First-principles data

We ran one-shot HSE06 on r2SCAN+rVV10 orbitals and geometries on a free-standing brookite TiO2 nanosheet with (010) faces and 2 cation layers (indexed on a 9.2 × 5.4 × 5.1 Å cell, bare) (remark: not checked against measurements; these methods wrongly put other TiO2 phases below rutile) and found that its bulk energy of the corresponding polymorph with respect to rutile (P42/mnm) is -42.7 meV per cation.